Computed values

Crystal, Symmetry, System, Method, Result
NiCoPt2O6, #146, -, r²SCAN+U, E_f -0.9 eV atom⁻¹
Co2IrPd2, #194, -, r2SCAN meta-GGA, E_f 0.0 eV atom⁻¹
Sr2CoSbO6, R-3, no spin, DFT (PBE), atomic volume 12 A^3/atom
Al2ReO6, #162, -, r2SCAN meta-GGA, bulk modulus B 268 GPa
Cs6HgBiF2, #225, -, r2SCAN meta-GGA, E_f -1.4 eV atom⁻¹
Y4Pt3Hg, Pm, -, r2SCAN meta-GGA, bulk modulus B 99 GPa
Li3Ga3Se4S2, #5, -, DFT (PBE), volumetric mass density 3.72 g cm⁻³; E_hull (compound itself excluded from the hull) 12 meV/atom; atomisation energy per atom 3.39 eV atom⁻¹
TlInF2, #15, -, r²SCAN+rVV10, volumetric mass density 7.52 g cm⁻³; atomisation energy per atom 3.58 eV atom⁻¹
ordered Hf0.5Zr0.5Re2, #164, -, DFT (PBE), E_f -0.4 eV atom⁻¹
Ba2Co2As2Cl, I4/mmm, -, r²SCAN+rVV10, volumetric mass density 6.04 g cm⁻³; E_hull (compound itself excluded from the hull) 109 meV/atom; atomisation energy per atom 4.27 eV atom⁻¹; density of states at the Fermi level 0.72 per eV per atom
CdInBr3, Pnma, -, HSE06 hybrid DFT, calculated band gap 2.7 eV
HfPd, P4/mmm, -, r2SCAN meta-GGA, atomic volume 18 A^3/atom